Computed values

With r²SCAN, we obtain for BaCa2Pt2 intermetallic (space group I4/mmm) an absorption of a small sphere in water (400 to 700 nm) of 21 μm²/μm³ and an absorption of a small sphere in water (700 to 1350 nm) of 8.8 μm²/μm³. Calculations on YZn3Al intermetallic (space group I4mm) with r²SCAN yield an absorption of a small sphere in water (400 to 700 nm) of 15 μm²/μm³ and an absorption of a small sphere in water (700 to 1350 nm) of 7.3 μm²/μm³. Calculations on Mg8Pt2Cu intermetallic (space group Immm) with r²SCAN yield an absorption of a small sphere in water (400 to 700 nm) of 19 μm²/μm³ and an absorption of a small sphere in water (700 to 1350 nm) of 3.1 μm²/μm³. Calculations on LaCu2In2 intermetallic (space group I4/mmm) with r²SCAN yield an absorption of a small sphere in water (400 to 700 nm) of 20 μm²/μm³ and an absorption of a small sphere in water (700 to 1350 nm) of 7.0 μm²/μm³. With r²SCAN+rVV10, we obtain for La4GaTeS2 (space group P2/m) an absorption of a small sphere in water (400 to 700 nm) of 25 μm²/μm³ and an absorption of a small sphere in water (700 to 1350 nm) of 12 μm²/μm³. With r²SCAN, we obtain for Ca2PdN (space group Cmcm) an absorption of a small sphere in water (400 to 700 nm) of 22 μm²/μm³ and an absorption of a small sphere in water (700 to 1350 nm) of 9.1 μm²/μm³. Calculations on Sc6Sb2Te3Se (space group C2/m) with r²SCAN yield an absorption of a small sphere in water (400 to 700 nm) of 15 μm²/μm³ and an absorption of a small sphere in water (700 to 1350 nm) of 12 μm²/μm³. With r²SCAN, we obtain for Sc2WNi9 intermetallic (space group P4/mmm) an absorption of a small sphere in water (400 to 700 nm) of 8.4 μm²/μm³ and an absorption of a small sphere in water (700 to 1350 nm) of 2.2 μm²/μm³. Calculations on ZrNiPtZn (space group I-4m2) with r²SCAN yield an absorption of a small sphere in water (400 to 700 nm) of 13 μm²/μm³ and an absorption of a small sphere in water (700 to 1350 nm) of 4.5 μm²/μm³. Calculations on yttrium copper sulfide (Y5CuS4) (space group C2/m) with r²SCAN yield an absorption of a small sphere in water (400 to 700 nm) of 37 μm²/μm³ and an absorption of a small sphere in water (700 to 1350 nm) of 7.6 μm²/μm³. Calculations on lanthanum tin antimonide (La3SnSb2) (space group Immm) with r²SCAN+rVV10 yield an absorption of a small sphere in water (400 to 700 nm) of 15 μm²/μm³ and an absorption of a small sphere in water (700 to 1350 nm) of 10 μm²/μm³. Calculations on Sr3CaNi intermetallic (space group Pm-3m) with r²SCAN yield an absorption of a small sphere in water (400 to 700 nm) of 43 μm²/μm³ and an absorption of a small sphere in water (700 to 1350 nm) of 6.4 μm²/μm³. With r²SCAN+rVV10, we obtain for Pb2SbAt (space group R-3m) an absorption of a small sphere in water (400 to 700 nm) of 7.3 μm²/μm³ and an absorption of a small sphere in water (700 to 1350 nm) of 1.3 μm²/μm³. Calculations on Ca2CuZn3 intermetallic (space group Fmmm) with r²SCAN yield an absorption of a small sphere in water (400 to 700 nm) of 28 μm²/μm³ and an absorption of a small sphere in water (700 to 1350 nm) of 4.7 μm²/μm³. With r²SCAN, we obtain for Pd3Au2Sn2 intermetallic (space group C2/m) an absorption of a small sphere in water (400 to 700 nm) of 20 μm²/μm³ and an absorption of a small sphere in water (700 to 1350 nm) of 4.6 μm²/μm³. With r²SCAN, we obtain for C14 Mg2Lu an absorption of a small sphere in water (400 to 700 nm) of 24 μm²/μm³ and an absorption of a small sphere in water (700 to 1350 nm) of 3.9 μm²/μm³. With r²SCAN, we obtain for magnesium palladium telluride (MgPd2Te) (space group P4/mmm) an absorption of a small sphere in water (400 to 700 nm) of 18 μm²/μm³ and an absorption of a small sphere in water (700 to 1350 nm) of 9.6 μm²/μm³. With r²SCAN, we obtain for tantalum molybdenum arsenide (Ta4MoAs4) (space group I4/m) an absorption of a small sphere in water (400 to 700 nm) of 13 μm²/μm³ and an absorption of a small sphere in water (700 to 1350 nm) of 4.7 μm²/μm³. Calculations on gold tin antimonide (Au2SnSb) (space group P4/mmm) with r²SCAN yield an absorption of a small sphere in water (400 to 700 nm) of 6.5 μm²/μm³ and an absorption of a small sphere in water (700 to 1350 nm) of 1.8 μm²/μm³. Calculations on scandium gold aluminum germanide (ScAuAl4Ge2) (space group R-3m) with r²SCAN yield an absorption of a small sphere in water (400 to 700 nm) of 11 μm²/μm³ and an absorption of a small sphere in water (700 to 1350 nm) of 5.3 μm²/μm³. Calculations on Ti4NiPd (space group P4/mmm) with r²SCAN yield an absorption of a small sphere in water (400 to 700 nm) of 15 μm²/μm³ and an absorption of a small sphere in water (700 to 1350 nm) of 3.9 μm²/μm³. Calculations on Ta3Mn2Fe intermetallic (space group P4/mmm) with r²SCAN yield an absorption of a small sphere in water (400 to 700 nm) of 7.5 μm²/μm³ and an absorption of a small sphere in water (700 to 1350 nm) of 3.0 μm²/μm³. With r²SCAN, we obtain for Ag4In2Al (space group Cm) an absorption of a small sphere in water (400 to 700 nm) of 9.5 μm²/μm³ and an absorption of a small sphere in water (700 to 1350 nm) of 2.4 μm²/μm³. Calculations on CsCl-type CdO with r²SCAN yield an absorption of a small sphere in water (400 to 700 nm) of 8.6 μm²/μm³ and an absorption of a small sphere in water (700 to 1350 nm) of 2.7 μm²/μm³. With r²SCAN, we obtain for U2AsN2 (space group P-3m1) an absorption of a small sphere in water (400 to 700 nm) of 13 μm²/μm³ and an absorption of a small sphere in water (700 to 1350 nm) of 4.2 μm²/μm³. Calculations on Pd3InO6 (space group Cmmm) with r²SCAN yield an absorption of a small sphere in water (400 to 700 nm) of 13 μm²/μm³ and an absorption of a small sphere in water (700 to 1350 nm) of 3.1 μm²/μm³. With r²SCAN, we obtain for lanthanum nickel platinum nitride (La2NiPtN) (space group P4/mmm) an absorption of a small sphere in water (400 to 700 nm) of 19 μm²/μm³ and an absorption of a small sphere in water (700 to 1350 nm) of 8.0 μm²/μm³. With r²SCAN, we obtain for barium strontium silver oxide (Ba2SrAg3O6) (space group P4/mmm) an absorption of a small sphere in water (400 to 700 nm) of 12 μm²/μm³ and an absorption of a small sphere in water (700 to 1350 nm) of 16 μm²/μm³. Calculations on Sc4Pt2AgAu intermetallic (space group R-3m) with r²SCAN yield an absorption of a small sphere in water (400 to 700 nm) of 29 μm²/μm³ and an absorption of a small sphere in water (700 to 1350 nm) of 6.9 μm²/μm³. With r²SCAN, we obtain for AgAu3InGa intermetallic (space group P21/m) an absorption of a small sphere in water (400 to 700 nm) of 14 μm²/μm³ and an absorption of a small sphere in water (700 to 1350 nm) of 2.5 μm²/μm³. With r²SCAN, we obtain for platinum copper boride (Pt9Cu3B5) (space group P-62m) an absorption of a small sphere in water (400 to 700 nm) of 17 μm²/μm³ and an absorption of a small sphere in water (700 to 1350 nm) of 3.9 μm²/μm³. Calculations on LaAu3Al7 intermetallic (space group R-3c) with r²SCAN yield an absorption of a small sphere in water (400 to 700 nm) of 10 μm²/μm³ and an absorption of a small sphere in water (700 to 1350 nm) of 3.1 μm²/μm³.